First-principles data

DFT (PBEsol) gives GeSb2Se2Te2 (space group R-3m, rhombohedral) a unit-cell parameter a of 4.099 angstrom, a c lattice constant of 37.98 angstrom, a density of 6.575 g/cc, a nearest-neighbor distance averaged over all atoms of 2.885 angstrom and a shortest interatomic distance of 2.780 angstrom.
SevenNet-0+D3(BJ) (machine-learned potential) predicts that a neutral Ba_i center in BaO6SrTi2 (space group R3m, rhombohedral) (30-atom cell, from the pure elements) has an E_form of 5.97 eV.
r2SCAN meta-GGA predicts that the (001) facet of MnP-type PtSi (9.0 Å film) has a computed E_gap of 0.00 eV. As measured, bulk PtSi (B31, Pnma) has a band gap of 0 eV (a metal, no gap).
HSE06 hybrid DFT gives a neutral V_N center (next to 6 Al) in ordered Al0.75In0.25N (space group Pm-3m, cubic) (32-atom cell) (remark: doubtful) a M_tot per cell of 0.500 μB and a maximum site-projected spin moment of 0.019 μB.